Simulation summary

When NaSbHf2O6 in I-42m, tetragonal is calculated with PBEsol, the theoretical band gap is 1.83 eV.